DFT results

[SevenNet-0 (machine-learned potential)] eta-Ti3N2: Hill shear modulus = 68.70 GPa, E_VRH = 181.0 GPa, elastic constant C11 = 330.8 GPa, elastic constant C12 = 135.7 GPa, elastic constant C13 = 71.11 GPa, elastic constant C33 = 284.9 GPa
[DFT (LDA)] InAl2Sn [Fm-3m], on the lattice of InGa2Sn: calculated E_gap = 0.00 eV
[DFT (r2SCAN)] tetragonal FeCo4Zn3 [P4/mmm] (remark: doubtful): Hill shear modulus = 59.12 GPa, E_VRH = 157.1 GPa, elastic constant C11 = 190.1 GPa, elastic constant C12 = 127.4 GPa, elastic constant C13 = 139.4 GPa, elastic constant C33 = 186.1 GPa
[evGW@r2SCAN] orthorhombic ordered CsBr0.75I0.25 [Cmmm]: calculated lowest direct bandgap = 7.178 eV
[PET-OMat-S (machine-learned potential)] orthorhombic Mg2CdSc6Hg3 [Cmmm], constrained to the Mg2CdSc6Zn3 lattice: lowest zone-centre optic mode frequency (negative when imaginary) = 53.37 cm⁻¹
[DFT-PBEsol] trigonal SbBP2 [P3m1] (remark: without LO-TO splitting): maximum zone-center phonon frequency (no LO-TO splitting) = 690 cm⁻¹
[DFT-PBEsol] monoclinic ordered Cs0.5K0.5BeBr3 [Cm]: heat of formation = -1.48 eV atom⁻¹
[vdW-DF-cx] hexagonal BaPtZn [P6_3/mmc], [11-20] axis strained uniaxially by +2%: calculated E_gap = 0.00 eV